First-principles data

Compound & Space group & Method & DOS at EF [per eV per atom] \\
\hline
EuAl & Pmmn & r²SCAN & 0.72 \\